the gas-phase dissociative electron attachment e⁻ + ZnCl2(NCMe) → ZnCl(NCMe) + Cl⁻, NCMe: acetonitrile by CCSD(T)//ωB97X-D3(BJ) (remark: not checked against measurements) => thermodynamic energy threshold E_thr at 0 K 1.16 eV
a single Cu adatom at an A step (with a square microfacet) of Au(111) by transition-state theory on PBEsol with r2SCAN+rVV10's prefactor (remark: the same calculation in r2SCAN+rVV10 missed its lab check on barriers) => Γ_edge per path for hops along the step foot at 25 °C 150 s⁻¹, Γ_edge per path for hops along the step foot at 100 °C 19000 s⁻¹, Γ_edge per path for hops along the step foot at 250 °C 4.9e+06 s⁻¹, Γ_edge per path for hops along the step foot at 400 °C 1.1e+08 s⁻¹
single zinc atom on the (10-10) face of ruthenium by transition-state theory on r2SCAN+rVV10 with PBEsol's prefactor (remark: this method missed its lab check on barriers; the slab's magnetism may be an artefact) => per-path rate constant for hopping in the lowest-barrier direction at 25 °C 2.3e+07 s⁻¹, per-path rate constant for hopping in the lowest-barrier direction at 100 °C 2.6e+08 s⁻¹, per-path rate constant for hopping in the lowest-barrier direction at 250 °C 4.2e+09 s⁻¹, per-path rate constant for hopping in the lowest-barrier direction at 400 °C 1.9e+10 s⁻¹
Co3 cluster adsorbed on the clean (001) surface of monoclinic WO3, lowest-energy geometry found, no chemical reaction with the support by rev-vdW-DF2 (remark: the same calculation in r2SCAN+rVV10 missed its lab check; may include a change of the surface itself) => energy per atom relative to the bulk metal 1.52 eV, binding energy per atom relative to free atoms (positive = bound) 3.65 eV
gas-phase protolysis Rh(C2H4)2(acac) + HBr → Rh(C2H4)2Br + Hacac, Hacac: acetylacetone (enol), acac: acetylacetonate by PW6B95-D3(BJ)//ωB97X-D3(BJ) (remark: the same calculation in ωB97M-V missed its lab check on transition metals' reaction enthalpies) => reaction enthalpy ΔH_r (298 K) 32.8 kJ mol⁻¹
amorphous In-Ga-Zn oxide (In:Ga:Zn = 2:1:1), O atom (of a hydroxyl; neighbours Ga at 1.88 Å (which has 4 O), Ga at 1.92 Å (5 O); H at 0.981 Å; 0.98 Å from the defect) at interstitial H (charge +1; as a hydroxyl; nearest metals Ga at 2.4 Å, Ga at 2.6 Å, Ga at 2.8 Å, In at 3.1 Å and Zn at 3.1 Å), 1 eV broadening, energy scale calibrated to ZnO's measured peak by r2SCAN with a full core hole (remark: not checked against measurements; a learned potential made the glass) => oxygen K-edge photoabsorption cross section at peak 1 of 3 1.58 Mb, σ_abs at O K-edge peak 2 of 3 1.44 Mb, O K-edge XANES peak cross-section (peak 3 of 3) 0.70 Mb
am-Ta2O5 with a surface OH concentration of 4.7 per nm², Al atom (in C3H8AlO2; bonded to 2 O, and to 2 O of the surface) of the adsorbed product of the step O-AlMe(OiPr)* + H2O → O-Al(OH)(OiPr)* + CH4 (earlier: AlMe2(OiPr) monomer binds at O-H and loses Me as CH4), adsorbate coverage of 0.79 per nm² by r2SCAN ΔSCF on r2SCAN+rVV10 geometries (remark: not checked against measurements; one small patch, and a learned potential made the glass; the surface is metastable, as it has a lower form; the product may have lower forms) => Al 2p3/2 core-level binding energy shift ΔE_B referenced to Al bonded to O and 2 C in the free Al(CH3)2(OiPr) molecule -0.87 eV, initial-state part of the Al 2p3/2 shift (relative to Al bonded to O and 2 C in gaseous AlMe2(OiPr)) 0.09 eV, Al 2p3/2 CLS, final-state (screening) term, relative to Al bonded to O and 2 C in gaseous AlMe2(OiPr) -0.96 eV
MoP (space group #187), B interstitial migration, ∥ [001] (fastest axis), P_B2H6 = P_H2 = 1 bar, dilute behavior assumed, formation of compound phases excluded by RPBE + harmonic transition-state theory on rescaled r2SCAN geometries and vibrations (remark: not checked against measurements) => log₁₀ of the permeability Φ (atoms m⁻¹ s⁻¹) at 100 °C -13.5, log₁₀ of the permeability Φ (atoms m⁻¹ s⁻¹) at 400 °C 4.8, log₁₀ of the permeability Φ (atoms m⁻¹ s⁻¹) at 800 °C 13.4
H-covered 4H-SiC(0001) face (H:Si = 1:1 in the top layer) after 9.2 H per nm² are replaced by Br, A = 0.98 nm² per surface cell by HSE06//r2SCAN+rVV10 (remark: a rebuilt layer, which a real surface needn't reach; on the hexagonally stacked one of this polytype's two terraces; r2SCAN+rVV10 missed its lab check on level shifts) => energy of the highest occupied electronic state in the slab's upper half, with the vacuum level at zero -5.70 eV, conduction band minimum of the slab's upper half relative to vacuum -3.87 eV
TiSi2O6 in the amorphous state, one He atom, at rest in the lowest-energy site of one cell, centered 2.76 Å from the nearest atom of the pristine glass, shortest contact He–O 2.84 Å by r2SCAN+rVV10 (remark: a learned potential made the glass; bonds of the glass change; counted from a lower form of the glass) => He Bader charge -0.01 e, largest single-atom displacement of the glass network 0.73 Å, distortion energy of the glass matrix 0.00 eV
Al8SbAs7 (space group F-43m), interstitial P, an ordered alloy by DD-RSH-CAM (remark: a lower state may be missing; a charge may not be stable; this method missed its lab check) => trap level E_t − E_v (0/+) 0.90 eV, donor ionization energy (0/+) 0.89 eV, acceptor ionization energy (-/0) 0.94 eV, trap depth E_c − E_t (-/0) 0.84 eV
sapphire (Al2O3), (N_{O}–F_{O}) defect complex, charge +1, spin 1/2, about C1 symmetry, nucleus: N with 4 Al at 1.88 to 2.10 Å, part of the defect and with the most spin by HSE06 hybrid DFT => nitrogen-14 hyperfine interaction tensor eigenvalue closest to zero -18.2 MHz, principal component of A(¹⁴N) with the second-largest magnitude -18.3 MHz, largest-magnitude principal value of the ¹⁴N hyperfine tensor 96.9 MHz, core polarisation term of the ¹⁴N isotropic HFCC -37.5 MHz
tetragonal SrTiO3 (space group #140), (Va_{O}–Mg_{Ti}) defect complex, charge +1, spin 1/2, on the O site with 4 Sr and 2 Ti at a mean 2.49 Å, about C1 symmetry, nucleus: Sr with 11 O at 2.60 to 2.84 Å, 2.6 Å from the atom with the most spin by r2SCAN on HSE06 geometries (remark: this charge is never the stable one; some of the distortion may be the host's own; the isotropic part lacks core polarization) => strontium-87 Fermi-contact hyperfine coupling 5.68 MHz, ⁸⁷Sr anisotropic hyperfine coupling b (A∥ = a + 2b) -0.29 MHz
amorphous oxide with a metal composition of In:Ga:Zn = 1:2:1, O atom (bonded to 2 In and 2 Zn; 3.66 Å from the defect) at an O vacancy (charge +2; the missing O was bonded to 2 Ga and 1 Zn; nearest metals Zn at 2.1 Å, Ga at 2.3 Å, Ga at 2.9 Å, Ga at 3.0 Å and Zn at 3.7 Å) by r2SCAN meta-GGA (remark: not checked against measurements; a learned potential made the glass; without the cell's charged background, about 0.2 eV higher per unit of positive charge; with the core hole its sign may differ) => initial-state ΔBE(O 1s) vs. the O mean in the defect-free film -0.05 eV, initial-state O 1s core-level binding energy shift relative to the same atom in the defect-free structure 0.36 eV
amorphous oxide with a metal composition of In:Ga:Zn = 3:2:1, O atom (bonded to 2 In and 1 Ga; to 2 In and 2 Ga without the defect; 2.90 Å from the defect) at interstitial H (charge -1; as a hydroxyl; nearest metals Zn at 2.2 Å, Zn at 2.4 Å, Zn at 2.5 Å, In at 3.0 Å and In at 3.1 Å) by HSE06 on r2SCAN geometries (remark: such values missed their lab check; a learned potential made the glass; the structure isn't a minimum in HSE06; it may ionize in a larger cell; metals trap two of the electrons, and in HSE06 such forms are almost never as stable as charge +1) => C_Q(¹⁷O) 4.73 MHz
La2Si2O7 in the amorphous state, reaction Si-O + H2 → Si-H + H-O of one molecule with one Si-O bond, lowest value found among bonds of this type by PBE0-D3(BJ) on r2SCAN+rVV10 geometries (remark: barely checked against measurements; a learned potential made the glass; probably about 0.2 eV too low, to judge by coupled cluster on molecules; the search is unsure in glasses with a metal; the attacked bond doesn't fully break) => transition-state energy relative to the gas-phase molecule and pristine glass 1.07 eV
CH3O* on F-precovered Rh(111), 9.9 F nm⁻², lateral cell area: 1.01 nm² by rev-vdW-DF2 => shortest O-Rh distance (adsorbate O, surface Rh) 2.06 Å, C-H bond length of the adsorbed species 1.10 Å, C-O bond length of the adsorbed species 1.46 Å
ordered Hf0.5Zr0.5O2 (space group #7), (Y_{Zr}–C_{O}) defect complex, polar orthorhombic phase, Hf and Zr in alternate (001) planes, charge +2, at a 4-fold site of O, C1 symmetry, local vibrational mode: the highest of 2 by RPBE at r2SCAN's lattice (remark: its lab check passed, but had no case like this) => harmonic frequency 1028 cm⁻¹
gaseous RhHCl2, name: dichlorohydridorhodium by binary-encounter-Bethe (BEB) theory on G0W0 levels//ωB97X-D3(BJ) (remark: not checked against measurements; a ground state's spin is unsure) => total ionisation cross section σ_ion for 100 eV electrons 12.4 Å², total ionisation cross section σ_ion for 200 eV electrons 9.90 Å², total ionisation cross section σ_ion for 500 eV electrons 5.84 Å², total ionisation cross section σ_ion for 1000 eV electrons 3.55 Å²
Zn–O cleavage by H2SO4(aq) in Zn(OH)(H2O)2–OZn(OH)(H2O)2 (In, Ga, Zn or Sn oxide model cluster, e.g. for IGZO or ITO), 3 extra explicit H2O, [preassociated etchant] = 1 M, via initial coordination of the entering group to the metal by PBE0-D3(BJ)/SMD//B3LYP-D4 (remark: this method missed its lab check; the change with temperature is unreliable; the metal has fewer neighbors than in many solids, so may react far more easily than its film; the metal may hold too few waters; ωB97M-V's barriers on metals are below measured ones; forms with a further bridge, which can be much lower, were left out) => log10 of the pseudo-first-order Eyring rate constant per bond in s⁻¹ at 80 °C and 1 mol/L preassociated etchant 8.7
Si30C10O55H30 model of organosilicate glass (SiCOH) with a methyl-to-silicon ratio of 1:3, reaction Si-CH3 + CH3OH → Si-OCH3 + CH4 of one molecule with one Si-CH3 bond, one representative 1.84 Å Si–C bond, first shell of attacked Si: 3 O + 1 C, of leaving C: 3 H + 1 Si at 109°, 111° and 112° from the bond, values at the reaction saddle point by r2SCAN+rVV10 (remark: the glass is a bond-switching model) => partial-Hessian imaginary frequency (remaining host atoms fixed) 982 cm⁻¹, separation between the Si under attack and the departing C 2.19 Å, separation between the Si under attack and the incoming molecule's O 1.80 Å, O(molecule)–H(transferred) distance 1.11 Å, distance between the leaving-group carbon and the transferring hydrogen 1.48 Å
wurtzite GaN (space group P63mc), Ca on Ga's site next to Mn on Ga's site, net spin 4 μB at charge -1 and 5 μB at charge -2 by DD-r2SCAN (remark: the pair isn't bound at some charges) => ΔQ in the one-dimensional configuration coordinate diagram (-1/-2) 1.48 amu^½ Å, peak atomic displacement for the -1/-2 charge-state pair 0.20 Å
intermediate formed when TaI5 undergoes gas-phase ligand exchange with BCl3 to yield TaClI4 and BCl2I, singlet state, old and new bonds both present by PW6B95-D3(BJ)//ωB97X-D3(BJ) (remark: not checked against measurements) => relative enthalpy ΔH at 298 K (isolated reactants taken as zero) -1.2 kJ mol⁻¹
the reaction Ni(CO)4(g) + 2 SiH3Cl(g) → NiSi(s) + SiH2Cl2(g) + 4 CO(g) + 2 H2(g) by RPBE//rev-vdW-DF2 (remark: this method missed its lab check, putting depositions too far uphill) => ΔE_elec of reaction 1.66 eV, reaction free energy at 200 °C with each gas at 1 bar -0.97 eV, reaction free energy at 300 °C with each gas at 1 bar -1.47 eV, reaction free energy at 400 °C with each gas at 1 bar -1.96 eV
α-quartz SiO2, (Va_{O}–Zr_{Si}) defect complex, overall spin moment 1 μB when the defect charge is +1, 0 μB when it is 0 by DD-r2SCAN (remark: one charge is never the lowest (negative U)) => trap level E_t − E_v (0/+) 4.45 eV, donor ionization energy (0/+) 6.13 eV
single bismuth atom on the (110) face of aluminum by transition-state theory on r2SCAN+rVV10 (remark: this method missed its lab check on barriers; the prefactor is assumed, and may be tenfold off) => adatom-surface atom exchange rate per path at 25 °C 0.53 s⁻¹, adatom-surface atom exchange rate per path at 100 °C 160 s⁻¹, adatom-surface atom exchange rate per path at 250 °C 100000 s⁻¹, adatom-surface atom exchange rate per path at 400 °C 3.7e+06 s⁻¹
C on Si's site near the interface of SiO2 on 4H-SiC(11-20), 2.3 Å into the 4H-SiC from interface 1, at a site bonded to 4 C by r2SCAN meta-GGA (remark: one site in one model; shallow levels aren't counted) => charge state stable throughout the bandgap of 4H-SiC 0.00 e
In atom inserted into amorphous LaAlO3, charge state +1, averaged over the lowest-energy site in each cell by r2SCAN meta-GGA (remark: a learned potential made the glass) => Bader charge on the In atom 0.77 e, total spin moment of the cell 0.0 μB
aqueous acid attack by H3O⁺ on cluster-modeled Ga2O3 (Ga(OH)F(H2O)-OGa(OH)2(H2O)) with hydrolytic Ga-O bond rupture, microsolvated by 3 additional H2O, c(etchant) = 1 mol/L, bond hydrolysis by ωB97M-V/C-PCM//B3LYP-D4 (remark: this method missed its lab check; the metal has fewer neighbors than in many solids, so may react far more easily than its film; the metal may hold too few waters; ωB97M-V's barriers on metals are below measured ones; forms with a further bridge, which can be much lower, were left out) => Gibbs free energy of activation ΔG‡ at 25 °C for the greatest climb from the reactants or any previously reached minimum 66.3 kJ mol⁻¹, log10 of the per-bond transition state theory rate in s⁻¹ at 25 °C in 1 M etchant 1.2
GaAlAs2 (P-4m2) with Mg on 12.5% of the Ga sites (1.4×10²¹ cm⁻³), ordered alloy, periodic array of neutral dopants, at the undoped r2SCAN lattice, no spin-orbit coupling by TASK on r2SCAN geometries (remark: not checked against measurements) => number of mobile holes per impurity atom 1
wurtzite ZnO (space group P63mc), Ag on Zn's site next to Na on Zn's site, charge -1, spin 1/2, about Cs symmetry, nucleus: Na with 4 O at 2.17 to 2.25 Å, part of the defect, 2.96 Å from the atom with the most spin by HSE06 hybrid DFT (remark: sensitive to the k-mesh; the isotropic part lacks core polarization) => smallest-magnitude principal value of the ²³Na hyperfine tensor -3.21 MHz, intermediate-magnitude principal value of the ²³Na hyperfine tensor -3.52 MHz, A(²³Na) principal component of largest magnitude -5.03 MHz
Si28B6P4O75 glass (a borophosphosilicate with Si, B and P in the atomic proportions 14:3:2), one NO molecule, at one cell's bottleneck, in a ring of 7 Si, 1 B, 1 P and 9 O atoms, centred 2.21 Å from the nearest atom of the undisturbed glass, closest contact N to B 2.52 Å by r2SCAN on r2SCAN+rVV10 geometries (remark: not checked against measurements; the glass is a bond-switching model; the search can miss sites where the gas takes an electron or reacts) => permeation barrier (highest point on the lowest-barrier path through the glass, relative to the free gas) 0.65 eV, E_TS − E_min for diffusion (TS: highest point of the easiest path through the glass, min: lowest-energy site) 0.76 eV